At the r2SCAN+D3(BJ) level, C2H8Cl2N4Te2Zn (P-1, #2) shows a volume of 16 A^3/atom.